The point defect Al_Sn in TiSnS4 [Pnc2, no. 30] (1 of 4 replaced) was studied in r2SCAN meta-GGA, where its a equals 6.180 Å, its cell parameter along the b axis equals 5.493 Å, its lattice parameter c equals 7.102 Å, its average nearest-neighbor distance at the 6-coordinate dopant site equals 2.418 Å and its volume change per atom equals -2.845 %.
The point defect Ba_Cs (5-fold site) in Cs3MnO3 [P1, no. 1] (1 of 12 replaced) was studied in r2SCAN meta-GGA, where its a equals 7.102 Å, its cell parameter along the b axis equals 7.271 Å, its lattice parameter c equals 7.316 Å, its average nearest-neighbor distance at the 5-coordinate dopant site equals 2.677 Å and its volume change per atom equals -0.191 %.
The point defect Sn_P in skutterudite IrP3 (1 of 24 replaced) was studied in r2SCAN meta-GGA, where its a equals 8.097 Å, its average nearest-neighbor distance at the 4-coordinate dopant site equals 2.510 Å and its volume change per atom equals 2.024 %.
Within HSE06 hybrid DFT, Pb4O2SBr2 [C2/m, no. 12] is found to have an a of 15.94 Å, a cell parameter along the b axis of 4.049 Å, a lattice parameter c of 7.762 Å, a density of 7.343 g/cm^3, an average distance from each atom to its closest neighbor of 2.539 Å and a lattice parameter β (conventional cell) of 108.1 °.
The point defect Mn_W in WMoCuAl5 [P4/mmm, no. 123] (1 of 4 replaced) was studied in r2SCAN meta-GGA, where its a equals 3.753 Å, its lattice parameter c equals 8.167 Å, its average nearest-neighbor distance at the 12-coordinate dopant site equals 2.653 Å and its volume change per atom equals -0.684 %.
Within DFT (PBEsol), Ta7Fe6 [R-3m] is found to have an a of 4.890 Å, a lattice parameter c of 26.63 Å, a density of 14.47 g/cm^3, an average distance from each atom to its closest neighbor of 2.542 Å and a minimum distance between any two atoms of 2.387 Å.
The point defect Ge_Al (site 6 of 6) in ordered AlP0.5Sb0.5 [Cm, no. 8] (1 of 18 replaced) was studied in r2SCAN meta-GGA, where its a equals 13.71 Å, its cell parameter along the b axis equals 4.107 Å, its lattice parameter c equals 11.61 Å, its average nearest-neighbor distance at the 4-coordinate dopant site equals 2.561 Å and its volume change per atom equals 0.211 %.
K2LaYO4 [P2/m] was studied in r2SCAN meta-GGA, where its a equals 6.224 Å, its cell parameter along the b axis equals 3.583 Å and its lattice parameter c equals 6.545 Å.
Within r2SCAN meta-GGA, the point defect In_Ca in double perovskite Ca2CoTeO6 (1 of 8 replaced) is found to have an a of 5.416 Å, a cell parameter along the b axis of 5.613 Å, a lattice parameter c of 9.391 Å, an average nearest-neighbor distance at the 8-coordinate dopant site of 2.402 Å and a volume change per atom of 0.129 %.
The point defect Fe_Hg in tiemannite (HgSe) (1 of 27 replaced) was studied in r2SCAN meta-GGA, where its a equals 6.166 Å, its average nearest-neighbor distance at the 4-coordinate dopant site equals 2.463 Å and its volume change per atom equals -0.929 %.
Measurements on YSi2 (I41/amd) find a = 4.04, c = 13.42 Å (alpha-ThSi2 type). ThSi2-type YSi2 [I41/amd] was studied in r2SCAN meta-GGA, where its a equals 3.990 Å and its lattice parameter c equals 14.45 Å.
Within r2SCAN meta-GGA, the point defect Co_Ru in SrRuIr2Ga4 [R-3m, no. 166] (1 of 4 replaced) is found to have an a of 4.208 Å, a lattice parameter c of 27.49 Å, an average nearest-neighbor distance at the 8-coordinate dopant site of 2.536 Å and a volume change per atom of -0.629 %.
The point defect Si_As (site 2 of 4) in Ga3Al4N3As4 [Imm2, no. 44] (with 12.5% silicon) was studied in r2SCAN meta-GGA, where its a equals 3.597 Å, its cell parameter along the b axis equals 3.626 Å, its lattice parameter c equals 36.22 Å, its average nearest-neighbor distance at the 4-coordinate dopant site equals 2.383 Å and its volume change per atom equals -0.084 %.
Sr2ZnPBi [Cmc21, no. 36] was studied in r2SCAN meta-GGA, where its a equals 4.438 Å, its cell parameter along the b axis equals 16.46 Å and its lattice parameter c equals 7.998 Å.
The point defect Cu_Pd in Pd3Se8 [R-3, no. 148] (1 of 9 replaced) was studied in r2SCAN meta-GGA, where its a equals 8.830 Å, its lattice parameter c equals 10.41 Å, its average nearest-neighbor distance at the 6-coordinate dopant site equals 2.591 Å and its volume change per atom equals -0.584 %.
The point defect P_Se (next to 1 Sb and 2 Y) in K2YSbSe4 [P2/m, no. 10] (1 of 16 replaced) was studied in r2SCAN meta-GGA, where its a equals 7.307 Å, its cell parameter along the b axis equals 4.223 Å, its lattice parameter c equals 7.978 Å, its average nearest-neighbor distance at the 3-coordinate dopant site equals 2.722 Å and its volume change per atom equals 0.303 %.